Calculated properties

Calculations on BLiSi (space group P6₃mc, no. 186) with a fit to the RPA's screening (on r²SCAN's bands) yield an inverse range of the dielectric screening of 1.33 Å⁻¹.
Calculations on the (102) surface of chalcopyrite magnesium silicon diphosphide with r²SCAN yield a surface energy per unit area of 0.91 J/m2.